DFT (PBEsol) gives a (10-10)-oriented 2H-AgAlO$_{2}$ surface (12.5-Å-thick slab) an ionization energy of 5.3 eV.
HSE06 hybrid DFT gives CdZn3Te4 [P1] a calculated maximum bandgap in the neighbourhood of the Fermi energy of 1.917 eV and a calculated HOMO-LUMO energy gap ΔE$_{HL}$ of 1.917 eV.
DFT (PBEsol) gives a Sc substitutional on La (ScLa) in LaBi$_{2}$AlO$_{6}$ (lanthanum bismuth aluminum oxide) [R3] (on 1 of 4 sublattice sites) a calculated maximum bandgap in the neighbourhood of the Fermi energy of 2.756 eV and a calculated HOMO-LUMO energy gap ΔE$_{HL}$ of 2.756 eV.
DFT-LDA gives a neutral C vacancy defect (VC) in Ba$_{2}$IrAgC (barium iridium silver carbide) [P4/mmm] (30-atom supercell) a near-Fermi-level density of states (DOS, window half-width ≈ 0.4 eV) of 0.525 states/eV per atom.